Calculated properties

PBEsol+U+V predicts that VO2(B) (element: V) has a mean U by linear response of 6.77 eV, a mean V to the ligands by linear response of 1.40 eV and a d share of the valence-band top by PBEsol+U+V of 43 %.
r2SCAN gives the (110) surface of Nb5Ge (Cmmm) a work function of 4.3 eV.
r²SCAN+rVV10 predicts that Ag2MgGeTe4 (I-42m) has a net moment of 0.0 μB per atom.
TASK predicts that CaLaMgTaO6 (Pc, no. 7) has a calculated excess of the least direct gap over the band gap in TASK of 0.02 eV.
r2SCAN predicts that the (110) surface of La4Ir6O19 (I23, no. 197) has a surface energy of 1.4 J/m².
r²SCAN+rVV10 predicts that Cs4CdAs14 (P21/c, no. 14) has a net moment of 0.0 μB per atom.
r2SCAN gives the (301) surface of Ga2Ti2O7 (P2/m, no. 10) a surface energy of 0.9 J/m².
HSE06 gives Al2S3 (R-3c) a calculated band gap of 3.4 eV. As measured, Al2S3 (P61) has a band gap of 4.1 eV.